Simulation summary

## diffusion of the pair of substitutional Zn and a vacancy on Ni sites along the Σ5 (310)[001] symmetric tilt grain boundary in CsCl-type NiAl
GGA-PBEsol results
remark: not checked against measurements
defect formation energy at the boundary minus that of the same defect in bulk NiAl: -1.17 eV

## diffusion of the interstitial H along the coincidence interface of NiAl(110) with N-terminated wurtzite AlN(000-1), 8:11 coincidence cell, rotation angle 12.4°, AlN strained by 3.7% and -2.7%
GGA-PBEsol results
remark: the same calculation in r2SCAN missed its lab check; an idealized interface
defect formation energy at the boundary minus that of the same defect in bulk NiAl: -0.81 eV